First-principles data

| crystal | case | method | remark | result |
|---|---|---|---|---|
| Si/Ti-terminated (131) surface of C54-type TiSi$_2$ containing one Ag-on-Ti point defect 0.6 Å deep | shortest axis a, longest axis c | rev-vdW-DF2 | this method missed its lab check on pure metals | substitutional formation energy E$_{form}$ (Ag supplied by solid silver, Ti removed to solid titanium) 2.15 eV; segregation energy E$_{seg}$ with respect to the same type of site at a depth of 4.6 Å (negative if this site is favoured) -0.86 eV |
| substitutional Zn on a top-layer N site of the TiN(100) surface | relaxed Zn position: off-site | RPBE on rescaled rev-vdW-DF2 geometries | the same calculation in rev-vdW-DF2 missed its lab check on pure metals; run without spin, though it may be magnetic | substitution energy of Zn for N, Zn from solid Zn, N returned to gaseous NH$_3$ minus 3/2 H$_2$ 1.98 eV; segregation energy E$_{seg}$ with respect to the same type of site at a depth of 4.3 Å (negative if this site is favoured) -3.80 eV |
| Nb_Si in δ-Ni$_2$Si(100) (Ni termination, depth 3.1 Å) | b < a < c setting | rev-vdW-DF2 | this method missed its lab check on pure metals; the clean slab may be magnetic | substitutional formation energy E$_{form}$ (Nb supplied by solid niobium, Si removed to solid silicon) 1.75 eV |
| Al-terminated NiAl(100) with one Ni atom 1.4 Å below the surface replaced by In | relaxed In position: off-site | rev-vdW-DF2 | this method missed its lab check on pure metals; the clean slab may be magnetic; metastable, as the impurity lies over 1 eV lower away from the site | ΔE for host + InH$_3$(g) → host with In replacing one Ni + 3/2 H$_2$(g) + Ni(s, ferromagnetic) 0.25 eV |
| substitutional Ir atom in the top layer of Pd(100) | - | rev-vdW-DF2 | this method missed its lab check on pure metals | substitutional formation energy E$_{form}$ (Ir supplied by solid iridium, Pd removed to solid palladium) 0.90 eV; segregation energy E$_{seg}$ with respect to the same type of site at a depth of 3.9 Å (negative if this site is favoured) 0.58 eV |
| lithium in place of an tungsten atom in amorphous W$_2$C | averaged over sites | PBEsol on r2SCAN geometries | not checked against measurements; a learned potential made the glass | E$_{sub}$ (vs. bulk Li and bulk W) 0.02 eV |
| yttrium in place of an molybdenum atom in amorphous MoN | averaged over sites | PBEsol on r2SCAN geometries | not checked against measurements; a learned potential made the glass; the glass settled further at some sites | E$_{sub}$ (vs. bulk Y and bulk Mo) -1.02 eV |
| boron in place of an molybdenum atom in amorphous Mo$_2$C | averaged over sites | PBEsol on r2SCAN geometries | not checked against measurements; a learned potential made the glass | E$_{sub}$ (vs. bulk B and bulk Mo) 0.91 eV |